Calculated properties

amorphous InGaZnO4 (cooled at 3 K/ps), O atom (bonded to 1 In and 3 Zn; 2.70 Å from the defect) at interstitial H (charge -1; as H on metal; nearest metals Zn at 1.7 Å, Ga at 1.8 Å, Ga at 3.0 Å, Zn at 3.3 Å and Ga at 3.3 Å) by r2SCAN (remark: not checked against measurements; a learned potential made the glass; usually not the lowest form at this charge; includes a lasting rearrangement of the glass; without the cell's charged background, about 0.2 eV higher per unit of positive charge; with the core hole its sign may differ) -> initial-state O 1s binding energy relative to the average for oxygen in the defect-free film -0.54 eV, initial-state ΔBE(O 1s) vs. the same atom without the defect -0.44 eV